{"formula": "interfacial Ni in the Rh(111)/N-TaN(0001) coincidence interface (N-terminated TaN, WC structure type)", "case": "one solute atom per 1.00 nm², matched at 16:13 surface cells, rotated by 13.9°, TaN strained by 1.5% and 1.5%", "xc": "r2SCAN meta-GGA", "remark": "not checked against measurements; an idealized interface, with no sites tried inside the TaN; the host has moments that may be an artifact; the fracture surfaces are metastable", "ΔE_seg (free surface) for a solute moving from a bulk Rh substitutional site onto the Rh fracture surface, negative if bound [eV]": -0.20}
{"formula": "Pd at the Rh(111)/α-Al₂O₃(0001) coincidence interface with Al-terminated α-Al₂O₃", "case": "one solute atom per 0.75 nm², matched at 3:1 surface cells, rotated by 30°, Al2O3 strained by -2.2% and -2.2%", "xc": "r2SCAN meta-GGA", "remark": "not checked against measurements; an idealized interface, with no sites tried inside the Al2O3; the cell's two interfaces act on each other across the thin layer; the host has moments that may be an artifact", "ΔE_seg (free surface) for a solute moving from a bulk Rh substitutional site onto the Rh fracture surface, negative if bound [eV]": -0.46}
{"formula": "tantalum at the coherent Rh(111)//Ru(0001) interphase boundary", "case": "one solute atom per 0.75 nm², matched at 1:1 surface cells, rotated by 0°, Ru strained by -0.6% and -0.6%", "xc": "r2SCAN meta-GGA", "remark": "not checked against measurements; an idealized interface, with no sites tried inside the Ru; the host has moments that may be an artifact; the conductor would break within itself first", "solute energy on the Ru cleavage surface minus that on a substitutional site in bulk Rh (negative means segregation) [eV]": 2.74}
{"formula": "In impurity at the Sigma 11 (113) symmetric tilt boundary about [11̄0] in fcc Rh", "case": "one solute atom per 0.84 nm²", "xc": "r2SCAN meta-GGA", "remark": "not checked against measurements", "FS segregation energy with the solute in its most stable site on either fracture surface, substitutional site in bulk Rh as zero (negative = bound) [eV]": -1.50}